DFT results

When the Mg-Ag-Cu compound MgAg₂Cu [I4/mmm] (biaxial ε∥ = +2.4%, (110) plane) is calculated with DFT-LDA, the average volume per atom is 15.5 Å3/atom. We ran DFT (PBEsol) on the Hf-W-Cr compound Hf₄WCr [P4/mmm] and found that its C13 is 96.82 GPa, its C33 is 172.1 GPa, its C44 is 34.66 GPa, its largest on-site spin moment is 0.905 Bohr magnetons, its Poisson's ratio (Hill) is 0.356 and its vL (polycrystal) is 3.623 km/s. We ran DFT (PBEsol) on La2Ge2Se [R-3m] and found that its B0 is 71 GPa. We ran mBEEF on In₂AlAs₂Sb [I-4m2] (at p = 4.5 GPa) and found that its average volume per atom is 26.5 Å3/atom.